Formula	Case	Method	Remark	Calculated energy gap (at the transition state) [eV]
Gd-doped polar orthorhombic HfO2 (Pca2₁) with Gd on 6.25% of cation sites and charge-compensating vacancies on 1.56% of O sites	Hf30Gd2O63 SQS (one configuration), (111) film strained biaxially by -3%, collective polarization reversal, o-t-o path	HSE06 on r2SCAN+rVV10 geometries	4f levels left out	5.23